First-principles data

| formula | space group | functional | mean atomic volume [A^3/atom] |
|---|---|---|---|
| Fe2VO4 | C2/m, monoclinic | r²SCAN+U | 10.8 |